## IrO2 (space group P42/mnm, #136), -1% uniaxial strain along [100]
SevenNet-0 (machine-learned potential) results
energy relative to the unstrained cell: 0.273 meV/atom
uniaxial stress, positive in tension: -0.784 GPa

## AuAgF6 (space group P312, #149)
r2SCAN-L results
formation energy: -1.14 eV per atom